With rev-vdW-DF2, we obtain for the Si-terminated NbSi2(10-12) surface with one Si atom at 0.4 Å depth replaced by P a vertical position of P above the clean surface's outermost atoms of -0.42 Å, a P displacement from the ideal lattice site of 0.05 Å, a P–Si nearest-neighbour distance of 2.43 Å, a P–Nb nearest-neighbour distance of 2.59 Å, an AIM atomic charge q_P of -0.93 e and a maximum atomic displacement d_max in the host of 0.07 Å.